Simulation summary

ZrO2(001) (monoclinic, hydroxylated, bridging OH at 7.5 nm⁻²), surface Zr atom (bonded to 6 O, and to Cl of the adsorbate; 1.1 Å below the adsorbate-free surface's top heavy atom) beside the adsorbed product of the step O-H* + AlCl3 → O-AlCl2* + HCl, θ = 0.93 nm⁻²
functional: r2SCAN on r2SCAN+rVV10 geometries
remark: the product may have lower forms
Bader charge on Zr in the ground state: 2.64 e
final-state partial charge on Zr from Bader analysis, including the charge of the core hole: 2.68 e

amorphous Si3N4 terminated with 4.3 F and 4.3 NH per nm², Zr atom (bonded to 4 Cl, and to N of the surface) of intact adsorbed ZrCl4, θ = 0.86 nm⁻²
functional: r2SCAN on r2SCAN+rVV10 geometries
remark: one small patch, and a learned potential made the glass; the surface is metastable, as it has a lower form
Bader charge on Zr in the ground state: 2.38 e
final-state partial charge on Zr from Bader analysis, including the charge of the core hole: 2.30 e
number of electrons gained by the adsorbate on core-hole formation from Bader analysis, which overestimates the charge transfer: 0.18

interstitially incorporated Zr in amorphous Ni55W45, largest interstitial voids as initial sites, relaxed, arithmetic mean over sites
functional: r²SCAN
remark: a learned potential made the glass
Zr Bader charge in the transition state for the lowest-barrier migration hop: 1.47 e
Bader atomic volume of Zr at the saddle point of the lowest-barrier jump: 12.7 Å3
magnetic moment of Zr at the saddle point of the lowest-barrier hop: 0 μB
closest-atom distance from Zr at the transition state of the lowest-barrier diffusion hop: 2.45 Å

monoclinic HfO2, Zr-Sr pair (ZrHf–SrHf), charge -2, atom: Zr with 7 O at 1.94 to 2.29 Å, part of the defect
functional: r²SCAN
ground-state Bader charge of Zr: 2.63 e

wurtzite AlN (space group P6_3mc, no. 186), Zr-Zr pair (ZrAl–ZrAl), charge -2, atom: Zr with 5 N at 2.10 to 2.64 Å, part of the defect
functional: r²SCAN
ground-state Bader charge of Zr: 1.41 e

isolated Zr atom on defective free-standing ML 1T-TiS2 (one V_S, upper S sublayer), as adsorbed, incident from above
functional: r2SCAN+rVV10
remark: the atom pulls one of the sheet's from its place
atoms-in-molecules (AIM) charge on Zr: 1.68 e
Hirshfeld moment on Zr: 0.04 μB
net spin magnetization: 4 μB
nearest-neighbour Zr–S distance: 2.36 Å
nearest-neighbour Zr–Ti distance: 2.90 Å